DFT results

According to DD-PBE0 on HSE06 geometries, interstitial Ti in diamond-cubic Ge [Fd-3m] (at the measured lattice, charge +1, spin 3/2, about Td symmetry, nucleus: Ge with 4 Ge at 2.44 to 2.52 Å and 1 Ti at 2.88 Å, 2.88 Å from the atom with the most spin, mean of 6 alike) (remark: the isotropic part lacks core polarization) has an isotropic hyperfine coupling A_iso of the ⁷³Ge nucleus of 0.53 MHz and a ⁷³Ge dipolar hyperfine constant T (A∥ = a_iso + 2T) of -1.42 MHz.